Q: What does PBEsol give for CaLi₄N₂ in No. 141?
A: The electron effective mass m* is 0.30 m0.

Q: What does r2SCAN give for ordered In₀.₈Al₀.₂Sb in No. 160?
A: The electron effective mass m* is 0.02 m0.

Q: What does vdW-DF give for Ag3NbS4 in P-43m?
A: The electron effective mass m* is 1.41 m0.

Q: What does LDA give for Al₂GaScN₄ in No. 65?
A: The electron effective mass m* is 0.53 m0.

Task: estimate the OFR2 result for SrSn4Se5 in Immm (remark: doubtful: the gap is so narrow that the bands may be inverted).
Answer: electron effective mass m* 0.15 m0

Q: What does optB86b-vdW give for In2Ga6Se7S in P3m1?
A: The electron effective mass m* is 0.12 m0.

Q: What does mTASK give for MgCa₂PAs in No. 36?
A: The electron effective mass m* is 0.41 m0.

Q: What does PBEsol give for InPtTiLi in No. 216 (remark: doubtful: two programs disagree under PBEsol)?
A: The electron effective mass m* is 0.87 m0.